Computed values

## wurtzite AlN in P63mc, Zn on Al's site next to a vacancy of N, charge -1, spin 1/2, about Cs symmetry, nucleus: Al with 4 N at 1.87 to 1.90 Å, 5.9 Å from the atom with the most spin, mean of 2 alike
HSE06 results
remark: the isotropic part lacks core polarization
²⁷Al isotropic hyperfine coupling constant: 12.9 MHz
axial part b of the aluminum-27 hyperfine interaction (A∥ = A_iso + 2b): 1.17 MHz

## Nb_Ni in δ-Ni2Si(100) (Ni-terminated, 4.4 Å below the surface), axes b < a < c
BEEF-vdW on rescaled rev-vdW-DF2 geometries results
remark: the same calculation in rev-vdW-DF2 missed its lab check on pure metals; the clean slab may be magnetic
Nb-for-Ni substitutional energy E_subst (reference states: pure solid Nb, pure ferromagnetic solid Ni): 0.81 eV

## Ru(10-10) with a terrace Cl density of 1.1 per nm², etch step *RuO + *Cl → RuOCl(g) (the Ru is an adatom, and takes Cl from the terrace), 0.92 nm² cell
rev-vdW-DF2//r2SCAN+rVV10 results
remark: not checked against measurements; its electronic state is in doubt; r2SCAN+rVV10's magnetism here may be an artefact; the open-shell product is less sure; the saddle may be that of another motion
effective activation energy E_a,eff (largest uphill climb from any state to a later one, desorption included): 6.61 eV

## aqueous cleavage of the Ge-N bond of Ge(OH)3-NHGeH3 (a cluster model of germanium oxynitride) by water, 3 further explicit waters, in pure water, associative path
ωB97M-V/SMD//B3LYP-D4 results
remark: this method missed its lab check
Δ‡G at 25 °C (greatest increase from the reactants or any preceding local minimum): 54.0 kJ/mol
log10(k_Eyring/s⁻¹) per bond at 25 °C in pure water: 3.3

## gaseous ScCl3(C2H4), name: trichloro(ethylene)scandium
binary-encounter-Bethe (BEB) theory on G0W0 levels//ωB97X-D3(BJ) results
remark: not checked against measurements
total electron-impact ionization cross section at 100 eV: 18.2 Å²
total electron-impact ionization cross section at 200 eV: 14.2 Å²
total electron-impact ionization cross section at 500 eV: 8.18 Å²
total electron-impact ionization cross section at 1000 eV: 4.92 Å²

## ABC-type thermal ALD process for Mo5Si3 on Si-terminated Mo5Si3(110) (A = Mo(N(CH3)2)4, B = Si2Cl6, C = H2), doses: 10 Pa for 2 s then 100 Pa for 10 s then 100 Pa for 10 s, with 5 s purges
a mean-field microkinetic model on rev-vdW-DF2 (worse than guessing on published processes) results
remark: this model missed its lab check; growth from the precursor alone may be false; the model has no sink for the precursor's carbon, so any that stays limits growth; unlimited, CVD-like growth from an endless supply of gas, off the film's composition, with solid C favoured; the precursor alone deposits more if its residues can form a compound
net growth per cycle (GPC) of Mo at 200 °C: 0.36 atoms/nm²
net growth per cycle (GPC) of Si at 200 °C: 0.00 atoms/nm²

## corundum (Al2O3), interstitial oxygen complexed with a silicon-for-aluminum substitution (O_{i}–Si_{Al}), charge 0, spin 1/2, about C1 symmetry, nucleus: Al with 7 O at 1.87 to 2.15 Å, 1.87 Å from the atom with the most spin
PBEsol on HSE06 geometries results
remark: this charge is never the stable one; the isotropic part lacks core polarization
²⁷Al isotropic hyperfine coupling constant: -22.5 MHz
axial part b of the aluminum-27 hyperfine interaction (A∥ = A_iso + 2b): 0.85 MHz

## In-Ga-O in the amorphous phase (In:Ga at. ratio 1:5), O atom (neighbours Ga at 1.78 Å (which has 4 O), Ga at 1.86 Å (5 O); 2.41 Å from the defect) at an O vacancy (charge +2; the missing O was bonded to 3 Ga; nearest metals Ga at 1.9 Å, Ga at 2.2 Å, Ga at 2.8 Å, Ga at 3.0 Å and Ga at 3.3 Å), 1 eV broadening, energy scale calibrated to ZnO's measured peak
r2SCAN with a full core hole results
remark: such values missed their lab check; a learned potential made the glass; includes a lasting rearrangement of the glass
O K-edge absorption onset at a cross section of 0.25 Mb: 531.89 eV
O K-edge XAS centroid (528–548 eV): 538.23 eV
oxygen K-edge absorption peak energy (1st of 4 peaks): 534.1 eV
energy of the 2nd of 4 maxima in the oxygen K-edge X-ray absorption spectrum: 537.4 eV
O K-edge absorption peak energy (3rd of 4 peaks): 541.3 eV
position of the 4th of 4 absorption peaks at the O K edge: 543.7 eV

## β-Si3N4(0001) with surface densities of 6.0 nm⁻² for NH2 and 6.0 nm⁻² for NH, gain peak (mostly the antisymmetric Si-N stretch of N bonded to Hf and two Si) in the infrared difference spectrum (after less before, reacting groups only, field normal to the surface, 20 cm-1 line width) of the step N-H* + N-HfCl3* → (N)2HfCl2* + HCl (earlier: HfCl4 binds at N-H and loses Cl as HCl), 1.5 nm² cell
r2SCAN+rVV10 results
remark: not checked against measurements; the product may have lower forms
per-cell gain in infrared absorption intensity, given as that of one equally tall line: 51 km/mol

## Ag diffusion along the coincidence interface of Cu(111) with Ti(0001), matched at 4:3 surface cells, rotated by 30°, Ti strained by -0.6% and -0.6%
RPBE results
remark: the same calculation in r2SCAN missed its lab check; an idealized interface; may depend on the cell's width
E_segr vs the solute in its ground-state site in bulk Cu (<0 = bound): -0.12 eV

## WSi2 in I4/mmm, V on W's site
r2SCAN results
remark: not checked against measurements; may not be converged with the cell's size
V impurity formation energy, referenced to bulk V and bulk W: -0.50 eV

## single Re adatom on monolayer MoS2
r2SCAN+rVV10 results
remark: this method missed its lab check on metal adatoms; the adatom is metastable, as it's lower once it enters or rearranges the surface
E_ad, free-atom reference (negative for exothermic adsorption): -1.972 eV

## bare Ti(0001), Cl atom (in Cl4W; bonded to W, and to 2 Ti of the surface; one of 4 alike) of the adsorbed product of the step WCl5 → WCl4* + Cl*, coverage 0.84 per nm²
r2SCAN on r2SCAN+rVV10 geometries results
remark: the product may have lower forms
atoms-in-molecules (AIM) charge on Cl in the ground state: -0.72 e
Q_Bader of Cl (final state, incl. core-hole charge): -0.15 e
ΔN_Bader of the adsorbate (core-hole state minus ground state, overestimates charge transfer): 0.66
difference between the highest and lowest initial-state Cl 2p3/2 shifts of like atoms: 0.18 eV

## a-InGaZnO4 model prepared by cooling at 3 K/ps, Ga atom (bonded to 4 O; 3.85 Å from the defect) at an O vacancy (charge +2; the missing O was bonded to 1 In and 1 Ga; nearest metals In at 2.3 Å, Zn at 2.9 Å, Ga at 3.1 Å, In at 3.2 Å and In at 3.3 Å)
HSE06 on r2SCAN geometries results
remark: such values missed their lab check; a learned potential made the glass; includes a lasting rearrangement of the glass
NQCC C_Q for Ga-71: -21.6 MHz

## reaction Cu(Cp)* + H* → Cu* + CpH* on Al/Cu-terminated η2-CuAl(001) (axes b < c < a)
r2SCAN+rVV10//rev-vdW-DF2 results
remark: the same calculation in rev-vdW-DF2 missed its lab check; the saddle is only one stage's, and another may be higher; DFT didn't follow the whole path
transition-state energy relative to the separately adsorbed reactants: 1.34 eV

## ordered Hf0.5Zr0.5O2 in Pc, interstitial hydrogen atom complexed with a lanthanum-for-hafnium substitution (H_{i}–La_{Hf}), polar orthorhombic phase, Hf and Zr in alternate (001) planes, charge -1, spin 1/2, about C1 symmetry, nucleus: La with 8 O at 2.23 to 2.96 Å and 1 H at 2.46 Å, part of the defect, 3.43 Å from the atom with the most spin
r2SCAN on HSE06 geometries results
remark: this charge is never the stable one
spin density integrated over the atom's Voronoi cell: 0.042 electrons

## the reaction CH3CH2I* → CH2CH2I* + H* on Mo(110) precovered with 3.6 PF3 per nm², 1.12 nm² cell
RPBE//rev-vdW-DF2 results
remark: not checked against measurements
reaction energy with each species adsorbed separately: 0.04 eV

## alpha-quartz SiO2, zirconium-for-silicon substitution complexed with a zirconium-for-silicon substitution (ZrSi–ZrSi), net spin 0 μB at charge 0 and 1 μB at charge -1, in a metastable form at charge 0
DD-r2SCAN results
remark: the same atoms are lower as another defect; the pair isn't bound at some charges
generalized coordinate change ΔQ, charge states 0/-1: 4.93 amu^½ Å
largest atom displacement on changing charge state, 0/-1: 0.54 Å

## cubic InP in F-43m, interstitial hydrogen atom complexed with an oxygen-for-phosphorus substitution (H_{i}–O_{P}), charge +1, spin 1/2, about C3v symmetry, nucleus: In with 4 P at 2.55 to 2.56 Å, 6.19 Å from the atom with the most spin, mean of 3 alike
HSE06 results
remark: this charge is never the stable one
spin density integrated over the atom's Voronoi cell: 0.015 electrons
s-orbital spin population in the atom's PAW sphere: 0.004 electrons
l = 1 component of the spin population in the atom's PAW sphere: 0.009 electrons
atomic d spin population ρ_d (PAW sphere): 0.004 electrons

## monoclinic HfO2 in P21/c, zirconium-for-hafnium substitution complexed with a silicon-for-hafnium substitution (ZrHf–SiHf), charge +1, spin 1/2, about C1 symmetry, nucleus: Zr with 7 O at 2.01 to 2.52 Å, part of the defect, 4.1 Å from the atom with the most spin
r2SCAN on HSE06 geometries results
⁹¹Zr quadrupole coupling constant C_Q: -63.9 MHz
spin density integrated over the atom's Voronoi cell: 0.000 electrons

## H12Si108 model of a-Si:H with 10% H, reaction Si-H + NH3 → Si-NH2 + H2 of one molecule with one Si-H bond, at one 1.5 Å bond picked for a low transition state, with the attacked Si bonded to H at 1.50, Si at 2.32, Si at 2.36 and Si at 2.37 Å, and the leaving H to 1 Si
PBE0-D3(BJ) on r2SCAN+rVV10 geometries results
remark: the same calculation in r2SCAN+rVV10 missed its lab check on reaction energies; a learned potential made the glass; some cells of the glass have a lower form
ΔE_rxn (vs. free molecule + empty glass, by-product removed to the gas phase, negative = favourable): -0.26 eV

## amorphous In-Ga-Zn oxide (In:Ga:Zn = 4:2:3), O atom (neighbours Ga at 1.90 Å (which has 4 O), Zn at 1.96 Å (4 O), In at 2.13 Å (5 O), Zn at 2.14 Å (4 O); 2.1 Å from the defect) at an O vacancy (charge +2; the missing O was bonded to 1 Ga and 2 Zn; nearest metals Zn at 2.0 Å, Ga at 2.1 Å, Zn at 2.3 Å, In at 3.5 Å and Ga at 3.6 Å), 1 eV broadening, energy scale calibrated to ZnO's measured peak
r2SCAN with half a core hole results
remark: not checked against measurements; a learned potential made the glass
O K-edge absorption cross section at the 1st of 3 peaks: 1.20 Mb
O K-edge XANES peak height (absolute cross section, 2nd of 3 peaks): 0.78 Mb
O K-edge XANES intensity at the top of peak 3 of 3 (as a cross section): 0.75 Mb

## out-diffusion of fluorine at the (100) face of tungsten, 1.2 F atoms/nm², from its most stable site up to 2.15 Å deep to that on the surface
r2SCAN+rVV10 on rescaled rev-vdW-DF2 geometries results
remark: not checked against measurements
overall energy barrier without zero-point correction: 0.36 eV

## In-Zn-O in the amorphous phase (In:Zn at. ratio 5:1), O atom (bonded to 3 In and 1 Zn at 1.96 to 2.22 Å), defect-free, quenched sample 3
HSE06 on r2SCAN geometries results
remark: such values missed their lab check; a learned potential made the glass
¹⁷O quadrupole coupling constant (C_Q): -2.39 MHz

## the aqueous cleavage of the Si-H bond of SiH2(GeH3)-H (a cluster model of SiGe) by water (helped by H3PO4), 3 further explicit waters, etchant at 1 mol/L, direct path with no adduct
LC-ωPBE-D3(BJ)/SMD//B3LYP-D4 results
remark: this method missed its lab check
Δ‡G at 25 °C (greatest increase from the reactants or any preceding local minimum): 132.8 kJ/mol
per-bond log10 TST rate (rate in s⁻¹) for 1 M etchant at T = 25 °C: -10.5

## amorphous InGaZnO_x (In/Ga/Zn molar ratio 1/4/1), Ga atom (bonded to 4 O at 1.81 to 1.89 Å) (the 3rd highest in coupling of 4 such), defect-free, quenched sample 3
r2SCAN results
remark: such values missed their lab check; a learned potential made the glass
NQCC C_Q for Ga-71: 13.5 MHz
quadrupole asymmetry parameter η: 0.50

## B1 MgO, niobium-for-magnesium substitution (NbMg), charge +1, spin 1, about D4h symmetry, nucleus: Nb with 6 O at 2.11 to 2.18 Å, part of the defect and with the most spin
PBEsol on HSE06 geometries results
remark: not checked against measurements
⁹³Nb quadrupolar coupling constant (C_Q): 55.6 MHz

## Ga-Zn-O in the amorphous phase (Ga:Zn at. ratio 1:2), O atom (bonded to 4 Zn; 3.25 Å from the defect) at an O vacancy (charge +2; the missing O was bonded to 4 Zn; nearest metals Zn at 1.9 Å, Zn at 2.1 Å, Zn at 2.4 Å, Zn at 3.0 Å and Zn at 3.3 Å)
HSE06 on r2SCAN geometries results
remark: such values missed their lab check; a learned potential made the glass
¹⁷O quadrupole coupling constant (C_Q): 2.56 MHz

## Cu in Fm-3m, cleavage fracture along a (111) sheet of H_i defects, 2.01 H per nm² or 1 per 9 primitive cells of the plane, neutral cell, cut between atomic planes 2.06 Å apart
r2SCAN results
change in relaxed work of separation per H atom (bulk-to-surface segregation energy, negative if embrittling): -0.77 eV
relative change in relaxed cleavage energy compared with the pristine crystal: -7.9 %

## amorphous InGaZnO_x (In/Ga/Zn molar ratio 2/1/2), In atom (bonded to 5 O; 3.22 Å from the defect) at interstitial H (charge +1; as a hydroxyl; nearest metals In at 2.6 Å, In at 2.7 Å, Ga at 2.7 Å, In at 2.8 Å and In at 3.0 Å)
r2SCAN results
remark: not checked against measurements; a learned potential made the glass; without the cell's charged background, about 0.2 eV higher per unit of positive charge; with the core hole its sign may differ
In 1s binding energy shift without final-state effects, relative to the In average in the defect-free film: 0.08 eV
initial-state contribution to the In 1s binding energy shift, referenced to the same atom with no defect present: 0.23 eV

## gas-phase ion-pair formation e⁻ + V(NtBu)H3 → VH3⁻ + NtBu⁺ (rearranged) + e⁻
ωB97M-V//ωB97X-D3(BJ) results
remark: not checked against measurements; unsure, as CCSD(T) disagrees; the double hybrid and the other functionals disagree
reaction threshold energy from thermochemistry at 0 K: 8.33 eV

## β-Ga2O3, oxygen vacancy complexed with a tin-for-gallium substitution (VO–SnGa), on the Ga site with 4 O neighbours at a mean 1.84 Å and the O site with 3 Ga neighbours at a mean 1.91 Å, net spin 1 μB at charge +2 and 0 μB at charge +1, in a metastable form at charge +2
r2SCAN results
remark: one charge is never the lowest (negative U); the pair isn't bound at some charges
generalized coordinate change ΔQ, charge states +2/+1: 2.93 amu^½ Å
largest atom displacement on changing charge state, +2/+1: 0.20 Å